Calculated properties

[r²SCAN] tungsten molybdenum rhenium boride (W2MoReB4) in Pmm2: elastic shear modulus = 180.3 GPa, Young's modulus = 461 GPa
[GGA-PBEsol] protactinium nitride (PaN2) in P-3m1: net magnetic moment μ = 0.00 μ_B/atom
[r²SCAN] Na-Li-Pt-Bi compound NaLi3Pt2Bi2 in P-4m2: ΔEf = -0.49 eV atom⁻¹
[r²SCAN] Be9BO9N in P3m1: ΔEf = -2.78 eV atom⁻¹
[r²SCAN+rVV10] AlH8PO8 in I-4c2: theoretical band gap = 5.79 eV
[HSE06+D3] Y2BiO4Cl in P4mm: net magnetic moment μ = 0.00 μ_B/atom
[GGA-PBE] Pt-Hf-Al compound Pt2HfAl in P6_3/mmc: ΔEf = -1.13 eV atom⁻¹
[GGA-PBE] Zr-V-Ir compound Zr3V2Ir15 in P4/mmm: theoretical band gap = 0.00 eV
[rev-vdW-DF2] NSCl3 in P21/m: ΔEf = 0.11 eV atom⁻¹
[r²SCANh] Cd4SiS6 in Cc: theoretical minimum direct band gap = 2.60 eV, density ρ = 4.34 g cm⁻³, ΔE vs. competing phases = -6 meV atom⁻¹ [observed: band gap = 2.75 eV (monoclinic), density = 4.446 g/cm³ (monoclinic, calculated from lattice parameters)]
[r²SCAN] lanthanum nickel phosphide (LaNiP) in I4_1md: elastic shear modulus = 52 GPa, Young's modulus = 136 GPa
[r²SCAN] Mg-Pt compound MgPt in P4/mmm: density ρ = 11.79 g cm⁻³, cohesive energy = 4.61 eV atom⁻¹, DOS(EF) = 0.20 per eV per atom
[r²SCAN+rVV10] Ag2BiTeI3 in Cm: net magnetic moment μ = 0.00 μ_B/atom
[HSE] SrAu2F8 in I422: theoretical band gap = 4.38 eV
[r²SCAN with spin-orbit coupling in second variation] iron rhodium nitride (Fe5RhN4) in P-4m2: r2SCAN m_orb at the site with the largest local moment = 0.020 μ_B
[r²SCAN] barium zinc germanide (BaZnGe) in P4/nmm: ΔEf = -0.54 eV atom⁻¹